{"compound": "CH3C(CH3)NH2 adsorbed on the Rh(111) surface", "method": "rev-vdW-DF2", "shortest bond from adsorbate C to surface Rh [Å]": 2.12, "shortest bond from adsorbate N to surface Rh [Å]": 2.11, "C-C bond length within the adsorbate [Å]": 1.52, "C-N bond length within the adsorbate [Å]": 1.49}
{"compound": "CH3C(CH)CH on the mixed aluminum/rhodium-terminated RhAl (110) surface", "method": "rev-vdW-DF2", "shortest bond from adsorbate C to surface Rh [Å]": 2.08, "shortest bond from adsorbate C to surface Al [Å]": 2.00, "longest C-H bond length within the adsorbate [Å]": 1.12, "longest C-C bond length within the adsorbate [Å]": 1.51}